Simulation summary

## 4H-silicon carbide in P6_3mc, sulfur-for-carbon substitution complexed with a vanadium-for-silicon substitution, in its lowest form at each charge
HSE06 results
remark: not checked against measurements
lowest principal value of the defect elastic dipole, q = +2, Fermi energy at the valence-band maximum (expansion positive): 0.9 eV
intermediate principal component of the defect elastic dipole in charge state +2, Fermi energy at the valence-band maximum, positive for a defect that expands the host: 24.0 eV
largest principal value of the elastic dipole tensor in charge state +2 with the Fermi level at the VBM (positive for lattice expansion): 24.4 eV

## IM2 (aqueous Si–Ge cleavage by NH2O⁻, SiH2(OH)-GeH3 cluster model of SiGe), 3 further explicit waters, etchant at 1 mol/L, associative path; at this point: with the bond broken and a new group on the center
ωB97M-V/SMD//B3LYP-D4 results
intrinsic atomic orbital (IAO) charge on the Si center: 1.37 e
IAO charge q(Ge) of the leaving atom: -0.38 e

## monoclinic HfO2(010) sandwiched between W(110) electrodes with 5.6 additional O atoms/nm², O atom (bonded to 2 Hf at 2.05 to 2.17 Å and 2 W at 2.08 to 2.34 Å; 2.4 Å from the defect's centre; 1.8 Å into the monoclinic HfO2(010) from the electrode's outer plane) at interstitial H (1.3 Å outside the electrode's outer plane) in a stack
r2SCAN ΔSCF results
remark: atoms' shifts narrowly missed their lab check; one small model of the interface; the oxide's binding energies are probably too high
O 1s BE (vs. E_F, calibrated to one measured line): 531.06 eV

## ordered Ga0.25Al0.75P in P-43m, molybdenum interstitial defect, an ordered alloy
r2SCAN results
Q_Bader(Mo), q = +3: 0.80 e
Q_Bader(Mo), q = +2: 0.53 e
Q_Bader(Mo), q = +1: 0.22 e
Q_Bader(Mo), q = 0: -0.05 e